Simulation summary

compound & space group & case & experimental value & theory & remark & result \\
\hline
reaction CoCp(CO)2* → Co(cyclo[CCHCHCHCH])(CO)2* + H* on Si-terminated CoSi2(111) precovered with 1.3 Co(Cp) per nm² & - & lateral cell area: 1.49 nm² & - & rev-vdW-DF2 & this method missed its lab check on clean surfaces' barriers; the clean surface's cell may differ in width; it binds differently on the clean surface & ΔΔE_TS (covered − clean, each vs. gas phase) 0.06 eV \\
hydrogen-terminated Si(001)-2×1 surface & - & reaction SiCl2(g) + H* → SiHCl2* (insertion in a surface bond) at a surface Si atom, lateral cell area of 2.36 nm² & - & transition-state theory on HSE06-D3(BJ)//r²SCAN+rVV10 & not checked against measurements & base-10 logarithm of the per-site rate (s⁻¹, per free site) of barrier crossing from the gas at 1 Torr and 400 °C 2.4; base-10 logarithm of the per-site rate (s⁻¹, per free site) of barrier crossing from the gas at 1 Torr and 600 °C 2.3; base-10 logarithm of the per-site rate (s⁻¹, per free site) of barrier crossing from the gas at 1 Torr and 800 °C 2.2; base-10 logarithm of the per-site rate (s⁻¹, per free site) of barrier crossing from the gas at 1 Torr and 1000 °C 2.2; log10 k (s⁻¹) for barrier crossing from the adsorbed state, 400 °C 7.0; log10 k (s⁻¹) for barrier crossing from the adsorbed state, 600 °C 8.2 \\
slab model of the tetragonal ZrO2 (100) surface (P42/nmc, free-standing, 8 cation layers) & - & Miller indices referred to a 3.6 × 3.6 × 5.2 Å cell, under -3% biaxial strain, clean surfaces & - & one-shot HSE06 on r²SCAN+rVV10 orbitals and geometries & not checked against measurements & E_rel of the parent bulk at equal strain (ref. unstrained bulk m-phase, P21/c) 152.3 meV per cation \\
bond scission in adsorbed SiBr2 yielding SiBr* + Br* on the Si/Ti-terminated (131) plane of the C54 polymorph of TiSi2 (Miller indices for a < b < c) & - & - & - & optB88-vdW//rev-vdW-DF2 & the same calculation in rev-vdW-DF2 missed its lab check; no saddle, as the path falls straight to the products; a reactant or product has no intact minimum & highest energy on the proposed pathway, relative to the vapour-phase reactant -3.59 eV \\
amorphous SiO2 with 4.1 OH per nm² & - & reaction O-[C3H9Si]* + MoOF4 → O-MoOF3* + [C3H9Si]F at a full inhibitor layer of (dimethylamino)trimethylsilane (bound by SiMe3(NMe2) + H* → SiC3H9* + C2H7N; 2.8 per nm²), 1.45 nm² cell, gas at 10 Pa & - & transition-state theory on HSE06-D3(BJ)//r²SCAN+rVV10 & not checked against measurements; an unconfirmed saddle; one patch of a glass that a learned potential made; the separated products may be too high; the slab has a lower form; with estimated vibrations & log10 of the net turnover frequency in s⁻¹ at 250 °C, neglecting competing reactions -8.5; log10 of the net turnover frequency in s⁻¹ at 400 °C, neglecting competing reactions -6.8; log10 of the net turnover frequency in s⁻¹ at 550 °C, neglecting competing reactions -5.7 \\
sinoite (disilicon dinitride oxide) & - & As dopant on an O site (AsO) & - & r2SCAN meta-GGA & - & Bader charge on As for defect charge state q = +3 0.65 e; Bader charge on As for defect charge state q = +2 0.12 e; Bader charge on As for defect charge state q = 0 -1.11 e; Bader charge on As for defect charge state q = -1 -1.62 e \\
β-Si3N4(0001) slab carrying 6.0 OH and 6.0 NH surface groups per nm² & - & reaction O-H* + HfCpCl3 → O-Hf(C5H5)Cl2* + HCl (HfCpCl3 = trichloro(cyclopentadienyl)hafnium), at a gas pressure of 10 Pa, in a 1.50 nm² simulation cell & - & transition-state theory on HSE06-D3(BJ)//r²SCAN+rVV10 & r2SCAN+rVV10 missed its lab check on sticking probabilities; the slab has a lower form & log10 k_r (reverse reaction, k_r in s⁻¹) at 250 °C 12.0; log10 of the reactive uptake coefficient at 250 °C -3.9 \\
glassy InGaZnO4 & - & O atom (bonded to 2 Ga and 1 Zn; 3.81 Å from the defect) at an O vacancy (charge 0; the missing O was bonded to 1 In and 3 Zn; nearest metals Zn at 1.6 Å, Zn at 1.8 Å, In at 1.9 Å, Zn at 2.5 Å and Ga at 3.3 Å) & - & r2SCAN meta-GGA & not checked against measurements; a learned potential made the glass; with the core hole its sign may differ & initial-state O 1s binding energy relative to the average for oxygen in the defect-free film 0.03 eV; initial-state O 1s core-level binding energy shift relative to the same atom in the defect-free structure -0.01 eV \\
vacancy-compensated N-doped tetragonal ZrO2 (P42/nmc), with N on 3.12% of anion sites and vacancies on 1.56% of O sites & - & Zr32O61N2 cell, energetically most favorable orientation of this phase when held to the polar phase's (111) plane at -2% equibiaxial strain & - & r²SCAN+rVV10 & not checked against measurements & shortest lattice parameter of the pseudocubic cell 5.076 Å; intermediate pseudo-cubic cell parameter 5.076 Å; largest pseudocubic lattice parameter 5.180 Å \\
the gas-phase dissociation GeF4(NHMe2)⁺ (in loosely held pieces) → GeF4 + HNMe2⁺ & - & - & - & ωB97M-V//ωB97X-D3(BJ) & not checked against measurements & dissociation energy (T = 0 K) 0.26 eV \\
clean strained Si(001)-(2×1), ε_∥ = +1.5% & - & reaction Ge (adatom) + Si (top layer) → Ge (top layer) + Si (adatom) (an adatom's exchange into the top layer), lateral cell area of 2.44 nm² & - & transition-state theory on r²SCAN+rVV10 & not checked against measurements; a bare dimer is flat rather than buckled in some state; a spin crossing wasn't calculated; its electronic state is in doubt; on this stretched face a flat dimer may be lower & log10 of the rate coefficient in s⁻¹ for the barrier crossing out of an intermediate at 400 °C 2.9; log10 of the rate coefficient in s⁻¹ for the barrier crossing out of an intermediate at 600 °C 5.2; log10 of the rate coefficient in s⁻¹ for the barrier crossing out of an intermediate at 800 °C 6.7; log10 of the rate coefficient in s⁻¹ for the barrier crossing out of an intermediate at 1000 °C 7.7 \\
B2 YMg & Pm-3m & - & a = 3.79 Å (CsCl type, 298 K) & DFT (PBEsol) & - & lattice constant a 3.759 Å \\
amorphous TiO2 with 4.1 OH per nm² & - & reaction [C5H5N]H* + HfCl4 → [C5H5N]HfCl3* + HCl at a full inhibitor layer of pyridine (bound by pyridine + H* → C5H6N*; 1.4 per nm²), 1.46 nm² cell & - & rev-vdW-DF2//r²SCAN+rVV10 & not checked against measurements; a lower path may exist; an unconfirmed saddle; one patch of a glass that a learned potential made; the reference layer relaxed to a lower form & transition-state level, with the zero of energy at the separated reactants 0.18 eV; reaction barrier from the adsorbed state 1.50 eV \\
aqueous oxidation of the Si-Si bond of SiH3-SiH3 (a cluster model of silicon) by H2O2 & - & 3 extra explicit H2O, [etchant] = 1 M, multistep oxidation pathway & - & ωB97M-V/SMD//B3LYP-D4 & this method missed its lab check & gas-phase electronic component of the free-energy barrier at 25 °C 92.6 kJ mol⁻¹; implicit-solvent correction to the activation free energy at 25 °C -2.1 kJ mol⁻¹; ΔZPE term of the free-energy barrier ΔG‡ at 25 °C -2.0 kJ mol⁻¹; thermal enthalpy term in the activation free energy at 25 °C -3.0 kJ mol⁻¹; entropy term (-TΔS) of the free energy barrier at 25 °C 52.4 kJ mol⁻¹ \\
Na–Rb pair (neutral atoms, isolated) & - & most stable electronic state found & - & scalar-relativistic r²SCAN & - & highest occupied molecular orbital energy at a separation of 0.2 Å -4.18 eV; highest occupied molecular orbital energy at a separation of 0.25 Å -3.40 eV; highest occupied molecular orbital energy at a separation of 0.3 Å -4.50 eV; highest occupied molecular orbital energy at a separation of 0.35 Å -4.37 eV; highest occupied molecular orbital energy at a separation of 0.4 Å -3.96 eV; highest occupied molecular orbital energy at a separation of 0.45 Å -3.69 eV \\
HfZrO4 & Cmmm & Sc on Hf's site & - & r2SCAN meta-GGA & - & Bader charge on Sc for defect charge state q = -1 2.15 e \\